Crystal	Symmetry	System	Method	Seebeck coefficient α for a doping density of 1e+18/cm³ at room temperature [μV/K]	Seebeck coefficient α for a doping density of 1e+19/cm³ at room temperature [μV/K]	Seebeck coefficient α for a doping density of 1e+20/cm³ at room temperature [μV/K]	Seebeck coefficient α for a doping density of 1e+21/cm³ at room temperature [μV/K]
N$_{2}$SSr$_{4}$	Cmcm, #63	holes in the valence band	HSE06+SOC	549	352	166	54